We ran transition-state theory on optB88-vdW//r²SCAN+rVV10 on the reaction O-[C4H12NSi]* + Hf(NO3)4 → O-Hf(NO3)3* + [C4H12NSi]NO3 at a full inhibitor layer of bis(dimethylamino)dimethylsilane (bound by SiMe2(NMe2)2 + H* → SiC4H12N* + C2H7N; 1.7 per nm²) on amorphous HfO<sub>2</sub> film surface with an areal OH density of 6.7/nm² (1.19 nm² cell, gas at 10 Pa) (remark: not checked against measurements; an unconfirmed saddle; one patch of a glass that a learned potential made; with estimated vibrations) and found that its log10 of the rate constant of the reaction from the adsorbed state in s⁻¹ (250 °C) is -8.0.
When the reaction [C6H5S]* + Mo(CO)6 → [C6H5S]Mo(CO)5* + CO at a full inhibitor layer of benzenethiol (bound by PhSH → C6H5S* + ½ H2; 2.8 per nm²), less one molecule per cell, on clean (100)-oriented TiN surface (1.78 nm² cell) is calculated with optB88-vdW//r²SCAN+rVV10 (remark: not checked against measurements; its electronic state is in doubt), the activation barrier (from the adsorbed state) is 1.31 eV.
When the reaction Ru(tmm)(CO)3 → Ru(tmm)(CO)2* + CO* (Ru(tmm)(CO)3 = tricarbonyl(trimethylenemethane)ruthenium) at a full inhibitor layer of butanethiol (bound by BuSH → C4H9S* + ½ H2; 5.9 per nm²) on clean copper (100) surface (1.01 nm² cell) is calculated with rev-vdW-DF2//r²SCAN+rVV10 (remark: not checked against measurements; a higher saddle may lie on the way; a surface atom is drawn up, over an unknown barrier; an unconfirmed saddle), the transition-state energy (relative to the separated reactants) is 2.65 eV, the activation barrier (from the adsorbed state) is 2.95 eV and the shift of the transition-state energy by the inhibitor (inhibited less uninhibited surface, each at its best site) is 3.15 eV.
When the reaction C6H9* + H2 → hexyne + H* at a full inhibitor layer of 3-hexyne (bound by hexyne → C6H9* + ½ H2; 3.4 per nm²) on bare Co(0001) (1.47 nm² cell) is calculated with r²SCAN+rVV10, the H-C distance at the transition state (a bond that the reaction forms) is 1.62 Å, the H-H distance at the transition state (a bond that the reaction breaks) is 2.44 Å, the C-Co distance at the transition state (a bond that the reaction breaks, shortest of 7) is 1.96 Å, the C-Co distance at the transition state (a bond that the reaction breaks, longest of 7) is 2.18 Å, the lower bound on the transition state's imaginary frequency is 994 cm-1 and the zero-point correction to the transition-state energy (relative to the separated reactants) is 0.10 eV.